* Si(001) 2×1 surface, H-terminated away from the reaction site, with one C atom immediately beneath the site, reaction Si2H6(g) → SiH3* + SiH3* (dissociative adsorption) at the two atoms of one dimer (bare Si and bare Si), 2.36 nm² cell: RPBE//r2SCAN+rVV10 (remark: not checked against measurements) ΔE_ads before reaction (negative if bound) 0.15 eV, product energy referenced to the separated reactants -1.78 eV
* gas-phase dissociative electron attachment e⁻ + iPrCp → C8H10⁻ (SMILES CC(C)C1=CC=C[C]1) + H, parent molecule: isopropylcyclopentadienyl radical: r2SCAN-D4//ωB97X-D3(BJ) (remark: not checked against measurements) thermodynamic threshold energy at 0 K 3.04 eV